Compound	Space group	System	Functional	Remark	Formation energy per atom [eV atom⁻¹]
Fe3MgSe4	P-4m2	in the ferromagnetic phase	r²SCAN	doubtful: it includes the strain energy of another functional's geometry	-0.32
AlAs2Ga3P2	Cm	-	PET-OMat-S (machine-learned potential)	-	-0.41
Ba3MnO6Zn	R-3c	-	PBE+U	-	-2.54
SbBN2	P3m1	-	MACE-MPA-0 (machine-learned potential)	doubtful: it includes the strain energy of another functional's geometry	0.39